Computed values

r²SCAN predicts that SrP₃ in No. 12 has a mass per unit volume of 3.32 g/cm3, an energy relative to competing phases of -29 meV/atom and a cohesive energy (E_coh) of 3.78 eV/atom.